{"compound": "Ge3O8Sn", "space_group": "P2", "system": "-2% uniaxial strain along [001]", "method": "DFT (r2SCAN)", "remark": "doubtful", "harmonic mean of the directional hole effective masses [m_e]": 3.377}
{"compound": "AlTaO4", "space_group": "P-4m2", "method": "DFT (PBEsol)", "remark": "doubtful", "harmonic mean of the directional hole effective masses [m_e]": 1.029}
{"compound": "MgO6Sn2Zn", "space_group": "R3", "system": "at 8 GPa", "method": "PBE+U", "remark": "doubtful", "harmonic mean of the directional hole effective masses [m_e]": 2.280}
{"compound": "Bi3SbTe6", "system": "two-dimensional (2D) nanosheet, +0.8% biaxial strain in its plane", "method": "DFT (PBEsol)", "remark": "doubtful", "harmonic mean of the directional hole effective masses [m_e]": 0.468}
{"compound": "Al2GaIn2Sb5", "space_group": "C2", "method": "DFT (PBEsol)", "harmonic mean of the directional hole effective masses [m_e]": 0.073}
{"compound": "BiLi2NbO6", "space_group": "R3", "system": "+3% biaxial strain in the (0001) plane", "method": "DFT (PBEsol)", "remark": "doubtful", "harmonic mean of the directional hole effective masses [m_e]": 3.266}
{"compound": "Ga2InS6Sc", "space_group": "R3", "method": "DFT (PBEsol)", "harmonic mean of the directional hole effective masses [m_e]": 0.847}
{"compound": "Al2Ga2InN5", "space_group": "R3m", "system": "+3% uniaxial strain along [1-100]", "method": "DFT (PBEsol)", "harmonic mean of the directional hole effective masses [m_e]": 0.586, "E_strained − E_unstrained [meV/atom]": 8.073, "uniaxial stress (+ tensile, − compressive) [GPa]": 7.487}
{"compound": "Si2CGe", "space_group": "I-42d", "system": "+2% biaxial strain in the (001) plane, other dimensions held", "method": "DFT-LDA", "harmonic mean of the directional hole effective masses [m_e]": 0.562, "E_strained − E_unstrained [meV/atom]": 11.28, "half-trace of the in-plane stress tensor (compression negative) [GPa]": 6.006}
{"compound": "Sb2S3", "space_group": "C2/m", "system": "-4.5% uniaxial strain along [100], other dimensions held", "method": "revPBE+D3(BJ)", "remark": "doubtful: the k-points may have missed a band edge, or a crossing of bands", "harmonic mean of the directional hole effective masses [m_e]": 0.390}
{"compound": "sinoite (N2OSi2)", "method": "DFT-LDA", "harmonic mean of the directional hole effective masses [m_e]": 2.174}
{"compound": "cubic perovskite CaHfO3", "system": "at 12 GPa", "method": "DFT (r2SCAN)", "remark": "doubtful", "harmonic mean of the directional hole effective masses [m_e]": 1.221}
{"compound": "HfS8Ti2Zr", "space_group": "P2/m", "method": "optB88-vdW", "harmonic mean of the directional hole effective masses [m_e]": 0.617}
{"compound": "beta-SnS", "space_group": "Cmcm", "experiment": "SnS (orthorhombic, Pnma): hole mass 0.95 m_e (density-of-states)", "method": "revPBE", "harmonic mean of the directional hole effective masses [m_e]": 0.133}
{"compound": "O6Pb2SnTi", "space_group": "Pmm2", "method": "DFT-LDA", "harmonic mean of the directional hole effective masses [m_e]": 0.597}
{"compound": "LiZnP", "space_group": "F-43m", "method": "PBE+D3", "harmonic mean of the directional hole effective masses [m_e]": 0.230}
{"compound": "Cu2InO4Sc", "space_group": "P-3m1", "system": "+1.5% biaxial strain in the (11-20) plane", "method": "DFT (PBE)", "remark": "doubtful", "harmonic mean of the directional hole effective masses [m_e]": 1.261}
{"compound": "RbSb2", "space_group": "C2/m", "method": "DFT (PBE)", "remark": "doubtful: the gap is so narrow that the bands may be inverted", "harmonic mean of the directional hole effective masses [m_e]": 0.696}
{"compound": "sulvanite-type Cu3TaSe4", "space_group": "P-43m", "system": "+0.8% uniaxial strain along [111]", "method": "optB88-vdW", "harmonic mean of the directional hole effective masses [m_e]": 0.641, "E_strained − E_unstrained [meV/atom]": 0.187, "uniaxial stress (+ tensile, − compressive) [GPa]": 0.354}
{"compound": "Fe2P-type BaCl2", "system": "-1.5% uniaxial strain along [11-20]", "method": "DFT (PBE)", "harmonic mean of the directional hole effective masses [m_e]": 1.128}
{"compound": "Al3B3N5P", "space_group": "P3m1", "method": "rev-vdW-DF2", "harmonic mean of the directional hole effective masses [m_e]": 0.117}
{"compound": "orthorhombic MgGeN2", "space_group": "Pna21", "system": "-2.25% biaxial strain in the (001) plane", "method": "TPSS", "harmonic mean of the directional hole effective masses [m_e]": 0.603}
{"compound": "Cd2Al3GaS8", "space_group": "C2", "system": "+4.5% biaxial strain in the (010) plane, other dimensions held", "method": "DFT (r2SCAN)", "remark": "doubtful", "harmonic mean of the directional hole effective masses [m_e]": 1.259}
{"compound": "Nb2O9Pb4", "space_group": "P-3m1", "method": "SCAN", "harmonic mean of the directional hole effective masses [m_e]": 1.516}